First-principles data

A Mo atom (bonded to 6 C, and to Ga of the surface) of intact adsorbed Mo(CO)6 on pristine GaN(10-10) (areal coverage of 1.01 per square nanometer) was studied in r²SCAN ΔSCF on r²SCAN+rVV10 geometries (remark: not checked against measurements; less sure for a transition metal in a compound), where its core-level Mo 3d5/2 binding-energy shift relative to Mo bonded to 6 C in gaseous hexacarbonylmolybdenum equals -0.89 eV, its initial-state part of the Mo 3d5/2 shift (relative to Mo bonded to 6 C in gaseous hexacarbonylmolybdenum) equals 0.58 eV and its final-state (screening) part of the Mo 3d5/2 shift (relative to Mo bonded to 6 C in gaseous hexacarbonylmolybdenum) equals -1.47 eV. Within r²SCAN ΔSCF on r²SCAN+rVV10 geometries, a Mo atom (bonded to 6 F, and to P of the surface) of intact adsorbed MoF6 on pristine InP(110) (areal coverage of 0.68 per square nanometer) (remark: not checked against measurements; less sure, as electrons probably drifted into a level that the hole pulls down; less sure for a transition metal in a compound) is found to have a Mo 3d5/2 binding energy shift relative to Mo bonded to 6 F in gas-phase MoF<sub>6</sub> of -5.83 eV and an electronic relaxation part of the molybdenum 3d5/2 XPS shift, referenced to Mo attached to 6 F in MoF<sub>6</sub> vapour of -4.28 eV. Within r²SCAN ΔSCF on r²SCAN+rVV10 geometries, a Mo atom (in Cl2Mo; bonded to 2 Cl, and to 4 Co of the surface) of the adsorbed product of the step MoCl3* → MoCl2* + Cl* (earlier: MoCl5 dissociates at its bond to Cl, then the fragment gives Cl to the face) on pristine Co(0001) (areal coverage of 1.19 per square nanometer) (remark: not checked against measurements; the product may have lower forms; about the mean of a spin-split line; may include a change of magnetic state; less sure for a transition metal in a compound) is found to have a Mo 3d5/2 core-level shift vs. Mo bonded to 6 C in gaseous molybdenum hexacarbonyl (adsorbate-free surface work function added) of -2.05 eV and a final-state (screening) part of the Mo 3d5/2 shift (relative to Mo bonded to 6 C in gaseous hexacarbonylmolybdenum, after adding the adsorbate-free surface's work function) of -3.65 eV. A Mo atom (bonded to 5 Cl, and to 4 Ta of the surface) of intact adsorbed MoCl5 on pristine Ta(110) (areal coverage of 0.81 per square nanometer) was studied in RPBE ΔSCF on r²SCAN+rVV10 geometries (remark: not checked against measurements; at best metastable, as a reacted form is lower; less sure for a transition metal in a compound), where its Mo 3d5/2 core-level shift vs. Mo bonded to 6 C in gaseous molybdenum hexacarbonyl (adsorbate-free surface work function added) equals -2.40 eV.